initially clean Mo(100) with 7.6 S atoms added per nm², recoil ejection of MoS from the surface, whole-group outward normal kick of MoS (shared ligands counted), surface bonds 9 Mo-Mo + 3 Mo-S + 4 S-Mo, Mo depth 1.25 Å below the highest atom, 0.79 nm² cell at 0 K by r²SCAN => avg. Bader charge (bonded Mo neighbors, pre-kick) 0.30 e, avg. Bader charge (bonded S neighbors, pre-kick) -0.82 e
amorphous SiO2 with 4.1 OH per nm², band of the antisymmetric deformation of CH3 bonded to O (6 modes per cell) at the reacting site after the step O-H* + Si(nPr)(OMe)3 → O-Si(OMe)3* + C3H8, 1.5 nm² cell by GGA-PBEsol (remark: not checked against measurements; one small patch, and a learned potential made the glass; the product may have lower forms) => out-of-plane IR intensity per cell 17 km/mol